DFT results

HSE predicts that N on O's site near the interface of amorphous SiO2 on amorphous InGaZnO4 (model 2) (3.5 Å into the amorphous InGaZnO4 from interface 2) (remark: one site in one model; includes a wider rearrangement of the stack; this method missed its lab check) has a +3/0 CTL referenced to the VBM of amorphous InGaZnO4 of 1.43 eV.
HISS predicts that oxygen-vacancy–nitrogen complex near the interface of an amorphous Al2O3 film on amorphous InGaZnO4 (5.1 Å into the amorphous Al2O3 from interface 2) (remark: one site in one model; the defect moves or rebonds away from this site; a nearby site is lower; a lower state of another sort isn't counted; includes a wider rearrangement of the stack; an unsure charge correction; the same calculation in HSE06 missed its lab check) has a +5/+4 CTL referenced to the VBM of amorphous InGaZnO4 of 1.73 eV and a +4/0 CTL referenced to the VBM of amorphous InGaZnO4 of 2.80 eV.